Calculated properties

Q: What does PBEsol ΔSCF on r2SCAN+rVV10 geometries give for a C atom (bonded to H and 2 C; one of 4 alike) of intact adsorbed MgCp2 on amorphous Si3N4 surface with 4.3 NH2 and 4.3 NH groups per nm² (coverage 0.86 per nm²) (remark: not checked against measurements; one small patch, and a learned potential made the glass; the surface is metastable, as it has a lower form; partly dissociated, with a bond stretched by over 18%)?
A: The core-level C 1s binding-energy shift (relative to C bonded to H, 2 C and Mg in gaseous MgCp2) is -2.72 eV.

Q: What does harmonic transition-state theory on optB88-vdW//rev-vdW-DF2 give for the H-transfer step from adsorbed CH2C(C)O to the Mo(110) surface, CH2C(C)O* → CHC(C)O* + H* (remark: the same calculation in rev-vdW-DF2 missed its lab check on barriers)?
A: The log10 of the forward rate constant in s⁻¹ (200 °C) is 2.9, the log10 of the forward rate constant in s⁻¹ (300 °C) is 4.6, the log10 of the forward rate constant in s⁻¹ (400 °C) is 5.9 and the log10 of the backward rate constant in s⁻¹ (300 °C, per site at unit coverages) is 5.0.

Q: What does rev-vdW-DF2 give for NH3 adsorbed on bare RuAl(110) (coverage 1.00 per nm², intact) (remark: the same calculation in r2SCAN+rVV10 missed its lab check)?
A: The adsorption energy (negative if bound) is -1.07 eV.

Q: What does r2SCAN give for an H atom (neighbours Ga at 1.63 Å (which has 3 O), Ga at 1.91 Å (4 O); nearest O at 2.45 and 2.70 Å) at an O vacancy holding two H (charge 0; as two H on metals; the missing O was bonded to 1 In and 2 Ga; nearest metals Ga at 1.9 Å, Ga at 2.0 Å, In at 2.2 Å, In at 3.2 Å and Ga at 3.2 Å) in amorphous oxide of In and Ga in the atomic ratio 1:1 (remark: such values missed their lab check, which had only other elements; a learned potential made the glass)?
A: The quadrupole coupling C_Q of ²H is 0.079 MHz and the field-gradient asymmetry η is 0.09.